{"formula": "amorphous (SiO₂)₀.₇₇₃(Al₂O₃)₀.₁₈₄(Y₂O₃)₀.₀₄₃", "xc": "DFT (r2SCAN)", "remark": "a learned potential made the glass", "formation energy per atom [eV per atom]": -3.019}
{"formula": "amorphous Si44La36Al20 oxide", "xc": "DFT (r2SCAN)", "remark": "a learned potential made the glass", "formation energy per atom [eV per atom]": -3.287}
{"formula": "amorphous (La₂O₃)₀.₄₅₅(Al₂O₃)₀.₃₆₄(SiO₂)₀.₁₈₂", "xc": "DFT (r2SCAN)", "remark": "a learned potential made the glass", "formation energy per atom [eV per atom]": -3.415}
{"formula": "amorphous Si53Mg33Y14 oxide", "xc": "DFT (r2SCAN)", "remark": "a learned potential made the glass", "formation energy per atom [eV per atom]": -3.05}
{"formula": "amorphous As₃₈Te₃₄.₁Se₂₇.₉ (at.%)", "xc": "r²SCAN+D3", "remark": "a learned potential made the glass", "formation energy per atom [eV per atom]": 0.0533}
{"formula": "amorphous Ga₁₁.₅As₃₉Se₄₉.₅ (at.%)", "xc": "r²SCAN+D3", "remark": "a learned potential made the glass", "formation energy per atom [eV per atom]": -0.165}
{"formula": "amorphous Si₀.₈₄Sc₀.₁₆O₁.₃₅N₀.₃₈", "xc": "DFT (r2SCAN)", "remark": "a learned potential made the glass", "formation energy per atom [eV per atom]": -2.534}
{"formula": "amorphous Si₀.₇₈Y₀.₂₂O₁.₇N₀.₁₃", "xc": "DFT (r2SCAN)", "remark": "a learned potential made the glass", "formation energy per atom [eV per atom]": -2.923}
{"formula": "amorphous As₁₈Se₆₈.₉S₁₃.₁ (at.%)", "xc": "r²SCAN+D3", "remark": "a learned potential made the glass", "formation energy per atom [eV per atom]": 0.0460}
{"formula": "amorphous Ge₂₈As₂₇S₄₅ (at.%)", "xc": "r²SCAN+D3", "remark": "a learned potential made the glass", "formation energy per atom [eV per atom]": -0.125}
{"formula": "amorphous Si₀.₅₁Sr₀.₄₉O₁.₁₆N₀.₂₄", "xc": "DFT (r2SCAN)", "remark": "a learned potential made the glass", "formation energy per atom [eV per atom]": -2.797}
{"formula": "amorphous As₃₃Sb₂₁S₄₆ (at.%)", "xc": "r²SCAN+D3", "remark": "a learned potential made the glass", "formation energy per atom [eV per atom]": -0.0767}
{"formula": "amorphous (Al₂O₃)₀.₅₀₅(Y₂O₃)₀.₁₉₃(Ta₂O₅)₀.₁₃₈(SiO₂)₀.₁₆₅", "xc": "DFT (r2SCAN)", "remark": "a learned potential made the glass", "formation energy per atom [eV per atom]": -3.226}
{"formula": "amorphous SiO₁.₆₆N₀.₂₃", "xc": "DFT (r2SCAN)", "remark": "a learned potential made the glass", "formation energy per atom [eV per atom]": -2.65}
{"formula": "amorphous Ge₁₁.₅As₂₄Sb₂₃S₄₁.₅ (at.%)", "xc": "r²SCAN+D3", "remark": "a learned potential made the glass", "formation energy per atom [eV per atom]": -0.100}
{"formula": "amorphous As₂₄Sb₆Se₇₀ (at.%)", "xc": "r²SCAN+D3", "remark": "a learned potential made the glass", "formation energy per atom [eV per atom]": -0.0168}
{"formula": "amorphous Ge₁₈As₂₇Sb₁₀Te₃₆.₉Se₈.₁ (at.%)", "xc": "r²SCAN+D3", "remark": "a learned potential made the glass", "formation energy per atom [eV per atom]": 0.0384}
{"formula": "amorphous (SiO₂)₀.₇₅₈(Ta₂O₅)₀.₂₄₂", "xc": "DFT (r2SCAN)", "remark": "a learned potential made the glass", "formation energy per atom [eV per atom]": -2.908}
{"formula": "amorphous Ge₂₂Si₆Te₄₃.₉Se₂₈.₁ (at.%)", "xc": "r²SCAN+D3", "remark": "a learned potential made the glass", "formation energy per atom [eV per atom]": -0.0726}
{"formula": "amorphous As₃₉Sb₂₀Te₁₆.₄Se₂₄.₆ (at.%)", "xc": "r²SCAN+D3", "remark": "a learned potential made the glass", "formation energy per atom [eV per atom]": 0.00903}
{"formula": "amorphous (SiO₂)₀.₈₃₇(Al₂O₃)₀.₁₆₃", "xc": "DFT (r2SCAN)", "remark": "a learned potential made the glass", "formation energy per atom [eV per atom]": -2.948}
{"formula": "amorphous Ge₁₈Si₁₃As₂₇Se₄₂ (at.%)", "xc": "r²SCAN+D3", "remark": "a learned potential made the glass", "formation energy per atom [eV per atom]": -0.127}
{"formula": "amorphous (MgO)₀.₅₆₅(SiO₂)₀.₃₈₇(Ta₂O₅)₀.₀₄₇", "xc": "DFT (r2SCAN)", "remark": "a learned potential made the glass", "formation energy per atom [eV per atom]": -2.933}
{"formula": "amorphous SiO₁.₅₈N₀.₂₈", "xc": "DFT (r2SCAN)", "remark": "a learned potential made the glass", "formation energy per atom [eV per atom]": -2.555}
{"formula": "amorphous (Al₂O₃)₀.₃₇₉(SiO₂)₀.₅₇₁(La₂O₃)₀.₀₅", "xc": "DFT (r2SCAN)", "remark": "a learned potential made the glass", "formation energy per atom [eV per atom]": -3.07}
{"formula": "amorphous Ge₃₆Si₁₆Se₄₈ (at.%)", "xc": "r²SCAN+D3", "remark": "a learned potential made the glass", "formation energy per atom [eV per atom]": -0.152}
{"formula": "amorphous Si71Mg29 oxide", "xc": "DFT (r2SCAN)", "remark": "a learned potential made the glass", "formation energy per atom [eV per atom]": -2.907}
{"formula": "amorphous (SrO)₀.₅₆₄(SiO₂)₀.₃₇₂(Sc₂O₃)₀.₀₆₄", "xc": "DFT (r2SCAN)", "remark": "a learned potential made the glass", "formation energy per atom [eV per atom]": -3.227}
{"formula": "amorphous (Al₂O₃)₀.₃₆₈(SiO₂)₀.₄₉₆(Ta₂O₅)₀.₁₃₅", "xc": "DFT (r2SCAN)", "remark": "a learned potential made the glass", "formation energy per atom [eV per atom]": -2.981}
{"formula": "amorphous (Al₂O₃)₀.₃₁(Ta₂O₅)₀.₂₄(SiO₂)₀.₄₅", "xc": "DFT (r2SCAN)", "remark": "a learned potential made the glass", "formation energy per atom [eV per atom]": -2.985}
{"formula": "amorphous As41Ge5S46.4Te7.6", "xc": "r²SCAN+D3", "remark": "a learned potential made the glass", "formation energy per atom [eV per atom]": -0.0594}
{"formula": "amorphous Ge₅Si₁₈Te₂₆.₉Se₅₀ (at.%)", "xc": "r²SCAN+D3", "remark": "a learned potential made the glass", "formation energy per atom [eV per atom]": -0.189}